DFT results

## lead(II) selenide (PbSe) in #194
DFT (r2SCAN) results
hole effective mass (harmonic mean over directions): 0.256 m_0
experiment: PbSe (Fm-3m): hole mass 0.34 m_e (300 K)

## ScHfCu2 in #123
AM05 results
calculated band gap: 0.00 eV

## In4PAs3 in #25, (001) in-plane biaxial strain of +1.2%
GFN1-xTB (tight binding) results
strain energy per atom: 1.162 meV atom⁻¹
average in-plane stress (tensile positive): 0.579 GPa

## MnCoAsBr in #156, pressure: 4 GPa
DFT-PBEsol results
net magnetic moment μ: 0.62 μB/atom